The point defect Ir_i in Ta4N5 in I4/m, no. 87 was studied in DFT-r2SCAN (remark: not checked against measurements), where its solution energy of Ir relative to bulk Ir equals 4.45 eV.
Within optB86b-vdW on r²SCAN geometries, the point defect Ru_Al in Mo3Al in Pm-3n, no. 223 (remark: not checked against measurements) is found to have a solution energy of Ru relative to bulk Ru and bulk Al of 1.57 eV.
Within DFT-r2SCAN, an interstitial metal impurity, Ca, in hydrogenated amorphous Si with 10 at.% H (q = +2, midgap Fermi level, mean over the most stable site in each supercell) (remark: not checked against measurements; a learned potential made the glass; the glass settled further in some cells) is found to have a solution energy relative to bulk Ca of -1.35 eV and an incorporation energy relative to an isolated Ca atom of -3.45 eV.
an extra Ag atom in fluorosilicate glass (SiOF) with 7% F (charge -1, Fermi level at mid-gap, mean over cells' lowest sites) was studied in DD-PBE0 on r²SCAN geometries (remark: not checked against measurements; the glass is a bond-switching model), where its incorporation energy relative to an isolated Ag atom equals 3.44 eV.
Ar trapped at a vacancy of C in WC in P-6m2 (Ar next to 6 W and 8 C, including the vacancy's formation, Ar taken from Ar gas, removed C referred to the pure element) was studied in r²SCAN+rVV10 on rescaled r²SCAN geometries (remark: not checked against measurements), where its heat of solution without zero-point correction equals 11.06 eV and its solution energy E_sol with r²SCAN ZPE equals 11.13 eV.
The point defect Bi_Ni in nickel monoaluminide in Pm-3m, no. 221 (rich limits from the elemental reference phases or the onset of spontaneous vacancy formation, neglecting secondary compound phases) was studied in RPBE on r²SCAN geometries (remark: not checked against measurements; may not be converged with the cell's size), where its Bi impurity formation energy in the Ni-rich limit, referenced to bulk Bi equals 5.09 eV and its Bi impurity formation energy in the Al-rich limit, referenced to bulk Bi equals 4.05 eV.
Within DFT-r2SCAN, interstitially incorporated Au in amorphous Ta36Si14N50 (geometry-optimized from the largest cavities, site average) (remark: not checked against measurements; a learned potential made the glass; the glass settled further at some sites; an estimate, as the glass settled further at some sites) is found to have a solution energy relative to bulk Au of 1.57 eV.
Within RPBE on r²SCAN geometries, the point defect Ga_i in niobium monocarbide in Fm-3m, no. 225 (remark: not checked against measurements; the ideal crystal is unstable in this method; it pushes an atom of C off its site) is found to have a solution energy of Ga relative to bulk Ga of 7.32 eV.
Within RPBE on r²SCAN geometries, Ga on V's site in VN in P-6m2 (remark: not checked against measurements) is found to have a solution energy of Ga relative to bulk Ga and bulk V of 4.57 eV.
One CH4 molecule in amorphous TiSi2O6 (at one cell's lowest site, centred 3.24 Å from the nearest atom of the undisturbed glass, closest contact H to O 2.45 Å) was studied in r²SCAN+rVV10 (remark: not checked against measurements; a learned potential made the glass), where its binding energy of the dissolved species in the host (free gas as zero, negative if bound) equals -0.34 eV and its zero-point energy correction to the solution energy equals 0.04 eV.
Sc on Ti's site in TiB2 in P6/mmm (rich limits set by the pure elements or spontaneous vacancies, ignoring other compounds) was studied in RPBE on r²SCAN geometries (remark: not checked against measurements; may not be converged with the cell's size), where its Sc impurity formation energy in the Ti-rich limit, referenced to bulk Sc equals 0.63 eV and its Sc impurity formation energy in the B-rich limit, referenced to bulk Sc equals -2.48 eV.
Ni on Si's site in TiSi in Pnma was studied in PBEsol on r²SCAN geometries (remark: not checked against measurements), where its solution energy of Ni relative to bulk Ni and bulk Si equals 0.98 eV.